DFT results

dimethylammonium trichlorocuprate (C2H8Cl3CuN) in C2/c by r²SCAN+rVV10 -> EFG tensor eigenvalue Vzz for N 1.97 ×10²¹ V/m², (Vxx − Vyy)/Vzz at the N site 0.89, unsigned quadrupole coupling constant (QCC) of N 0.973 MHz, highest-frequency N NQR line 0.946 MHz, EFG tensor eigenvalue Vzz for Cu -13.3 ×10²¹ V/m², (Vxx − Vyy)/Vzz at the Cu site 0.53
VZn2Al8 in C2/m by r2SCAN -> EFG tensor eigenvalue Vzz for V 2.27 ×10²¹ V/m², (Vxx − Vyy)/Vzz at the V site 0.26, unsigned quadrupole coupling constant (QCC) of V 2.86 MHz, highest-frequency V NQR line 0.608 MHz, EFG tensor eigenvalue Vzz for Zn -0.90 ×10²¹ V/m², (Vxx − Vyy)/Vzz at the Zn site 0.58
MnTa2NbS8 in Pmm2 by r²SCAN+rVV10 -> EFG tensor eigenvalue Vzz for Mn -3.08 ×10²¹ V/m², (Vxx − Vyy)/Vzz at the Mn site 0.04, unsigned quadrupole coupling constant (QCC) of Mn 24.6 MHz, highest-frequency Mn NQR line 7.36 MHz, EFG tensor eigenvalue Vzz for Nb -7.71 ×10²¹ V/m², (Vxx − Vyy)/Vzz at the Nb site 0.69
TlCoMnCl6 in P1 by r²SCAN+U+rVV10 -> EFG tensor eigenvalue Vzz for Tl -6.32 ×10²¹ V/m², (Vxx − Vyy)/Vzz at the Tl site 0.51, EFG tensor eigenvalue Vzz for Co 7.88 ×10²¹ V/m², (Vxx − Vyy)/Vzz at the Co site 0.63, unsigned quadrupole coupling constant (QCC) of Co 80.1 MHz, highest-frequency Co NQR line 16.4 MHz